Computed values

BaCa2O12Te2Zn3 (I4_1/acd) by r2SCAN meta-GGA => heat of formation -2.0 eV atom⁻¹
C3Cr4N (Fmm2) by r2SCAN meta-GGA => ρ 6.62 g/cm³, decomposition energy (negative if stable) 112 meV per atom, cohesive energy (E_coh) 5.30 eV atom⁻¹, electronic DOS g(EF) 0.28 per eV per atom
Al2Ge2NaNi2O12Sb (P-1) by r2SCAN+U => magnetization M 0.0 Bohr magnetons per atom
O6Pt3Sr (Immm) by r2SCAN meta-GGA => heat of formation -1.1 eV atom⁻¹